Calculated properties

When GaH₅Sr (F-43m) is calculated with HSE06, the calculated smallest direct gap is 3.904 eV.
When C₂O₆RbSc (R-3) is calculated with SevenNet-0 (machine-learned potential) (remark: without LO-TO splitting), the top optical phonon is 1361 cm-1.